Calculated properties

formula & space group & functional & electron λ_mfp(300 K) [nm] \\
\hline
GeAsTe3 & #11 & phonons alone in PBEsol, at 300 K & 3.7 \\
KNaTaWO6 & #160 & phonons alone in PBEsol, at 300 K & 15.6 \\
NbGaSi & Cmcm & phonons alone in PBEsol, at 300 K & 15.3 \\
MgHfAgB3 & #164 & phonons alone in PBEsol, at 300 K & 24.3 \\
Sc3B4O & #166 & phonons alone in PBEsol, at 300 K & 13.3 \\
CsKCl & #160 & phonons alone in PBEsol, at 300 K & 23.3 \\
Nb2VC2 & #12 & phonons alone in r2SCAN, at 300 K & 6.0 \\
LiPd2Cu2 & I4/mmm & phonons alone in r2SCAN, at 300 K & 34.7 \\
L12 ScAl3 & - & phonons alone in PBEsol, at 300 K & 22.2 \\
Nb5Ni2B5 & #63 & phonons alone in PBEsol, at 300 K & 7.3 \\
Zr2BeBN & R3m & phonons alone in PBEsol, at 300 K & 26.0 \\
Sc3B3N & #164 & phonons alone in PBEsol, at 300 K & 11.7 \\
Mg3Pd6Sn & #123 & phonons alone in PBEsol, at 300 K & 14.2 \\
LiPdBe4 & #216 & phonons alone in PBEsol, at 300 K & 8.6 \\
CoNiSi4 & #123 & phonons alone in PBEsol, at 300 K & 21.9 \\
DyGa3 & R-3m & phonons alone in r2SCAN, at 300 K & 8.8 \\